{"formula": "the reaction cyclo[CH2CH2CH2CH2CH2CH2CH2CH]* → cyclo[CH2CH2CH2CH2CH2CH2CHCH]* + H* on Ir(100)", "xc": "harmonic transition-state theory on r²SCAN+rVV10//rev-vdW-DF2", "remark": "the same calculation in rev-vdW-DF2 missed its lab check on barriers", "base-10 logarithm of the forward reaction rate constant in s⁻¹ at 200 °C": 12.5, "base-10 logarithm of the forward reaction rate constant in s⁻¹ at 300 °C": 12.5, "base-10 logarithm of the forward reaction rate constant in s⁻¹ at 400 °C": 12.6, "log10 of the reverse rate constant in s⁻¹ at 300 °C, per site at unit coverages": 4.2}
{"formula": "*CH₃CH(CH₃)OH → *CH₃CH(CH₂)OH + *H on CH₂CHCH₂*-precovered Mo(110), 2.7 CH₂CHCH₂* nm⁻²", "case": "surface cell area 1.12 nm²", "xc": "harmonic transition-state theory on optB88-vdW//rev-vdW-DF2", "remark": "the same calculation in rev-vdW-DF2 missed its lab check on clean surfaces' barriers; may be too fast, as any rise to the separated fragments isn't counted", "base-10 logarithm of the forward reaction rate constant in s⁻¹ at 200 °C": 2.6, "base-10 logarithm of the forward reaction rate constant in s⁻¹ at 300 °C": 4.3, "base-10 logarithm of the forward reaction rate constant in s⁻¹ at 400 °C": 5.5}
{"formula": "reaction Ti(N(CH3)2)4* → Ti(CH3NCH2)(N(CH3)2)3* + H* on Si-terminated C54-TiSi2(111) precovered with 13.2 H per nm²", "case": "surface cell area 1.82 nm²", "xc": "harmonic transition-state theory on rev-vdW-DF2", "remark": "this method missed its lab check on clean surfaces' barriers; the surface itself rearranges; the layer rearranges into a lower form than its reference; the layer has a lower arrangement that the search missed; counts from the reactant's rearranged layer; the search may have missed a lower arrangement of the layer; may include a further rebuilding of the surface; may be too fast, as any rise to the separated fragments isn't counted", "base-10 logarithm of the forward reaction rate constant in s⁻¹ at 200 °C": -1.2, "base-10 logarithm of the forward reaction rate constant in s⁻¹ at 300 °C": 0.8, "base-10 logarithm of the forward reaction rate constant in s⁻¹ at 400 °C": 2.2}
{"formula": "*CH₃CH₂I → *CH₂CH₂I + *H on CO*-precovered Rh(111), 9.9 CO* nm⁻²", "case": "surface cell area 1.01 nm²", "xc": "harmonic transition-state theory on r²SCAN+rVV10//rev-vdW-DF2", "remark": "the same calculation in rev-vdW-DF2 missed its lab check on clean surfaces' barriers; the slab's lower magnetic state isn't used", "base-10 logarithm of the forward reaction rate constant in s⁻¹ at 200 °C": -0.3, "base-10 logarithm of the forward reaction rate constant in s⁻¹ at 300 °C": 1.9, "base-10 logarithm of the forward reaction rate constant in s⁻¹ at 400 °C": 3.3, "log10 of the reverse rate constant in s⁻¹ at 300 °C, per site at unit coverages": 8.6, "log10 of the unblocked reaction probability per gas-surface encounter at 300 °C (no blocking by the layer)": -5.2}